Simulation summary

Q: What does PET-OMAD-S (machine-learned potential) give for ordered PbS0.6Se0.4 (space group R-3m)?
A: The E_f is -0.54 eV per atom.

Task: estimate the PET-OMat-S (machine-learned potential) result for ordered GeSe0.5S1.5 (space group C2).
Answer: E_f -0.31 eV per atom

Task: estimate the DFT (PBE) result for C40 CrSi2.
Answer: E_f -0.36 eV per atom
In experiments on CrSi2 (P6422), the formation enthalpy is -23.1 kcal/mol (298 K).

Task: estimate the DFT (LDA) result for a 2D form of 3R-NbS2 (thickness 1 layer) (remark: doubtful: it includes the strain energy of another functional's geometry).
Answer: E_f -1.14 eV per atom

Task: estimate the DFT (PBEsol) result for MnVInB2 (space group C2/m).
Answer: E_f -0.31 eV per atom

Q: What does PET-OMat-S (machine-learned potential) give for In2GaAlN4 (space group P3m1)?
A: The E_f is -0.38 eV per atom.

Q: What does DFT (PBE) give for LiPd2Sn (space group Fm-3m)?
A: The E_f is -0.64 eV per atom.

Q: What does DFT (PBE) give for Mo3RuSi4 (space group P-6m2) (remark: doubtful: it includes the strain energy of another functional's geometry)?
A: The E_f is -0.34 eV per atom.

Task: estimate the DFT (r2SCAN) result for SnGeSb4Te8 (space group P2/m).
Answer: E_f 0.00 eV per atom

Q: What does DFT (PBEsol) give for Mn4Fe8Co3Ni (space group I4mm)?
A: The E_f is 0.05 eV per atom.

Task: estimate the PBE+D3 result for β-Ge3N4 (space group P63/m) (remark: doubtful: it includes the strain energy of another functional's geometry).
Answer: E_f -0.11 eV per atom
Experiment gives Ge3N4 (phase not stated) a formation enthalpy of -15.1 kcal/mol (298 K).

Task: estimate the DFT (LDA) result for TiMoS4 (space group Pm).
Answer: E_f -1.19 eV per atom